| formula | space group | case | theory | distance between the film's outermost nuclei other than H [Å] | shortest distance between two atoms other than H [Å] |
|---|---|---|---|---|---|
| SiGe | Iba2 | (100) surface, 6.8 Å film, hydrogen-capped | DFT (PBEsol) | 4.564 | 2.363 |
| orthorhombic SnGe | No. 51 | (001) slab, 6.2-Å-thick slab passivated with hydrogen | DFT (PBEsol) | 4.337 | 2.534 |
| 4H-Ge | - | (0001) slab, 13.3-Å-thick slab passivated with hydrogen | DFT (PBE) | 10.71 | 2.479 |
| hexagonal diamond Si | - | (11-20) slab, 11.5-Å-thick slab passivated with hydrogen | DFT (PBEsol) | 9.527 | 2.342 |